Crystal  Space group  System  Theory  Result
GaAlSb2  R3m  -0.75% uniaxial strain along [0001]  SevenNet-l3i5 (machine-learned potential)  energy relative to the unstrained cell 0.283 meV/atom; uniaxial stress, positive in tension -0.403 GPa
hexagonal C3 Mo2 Ti1  P$\bar{6}$m2  +4.5% (0001) biaxial strain, out-of-plane dimension fixed  SevenNet-l3i5 (machine-learned potential)  energy relative to the unstrained cell 87.87 meV/atom; mean in-plane stress, positive in tension 26.79 GPa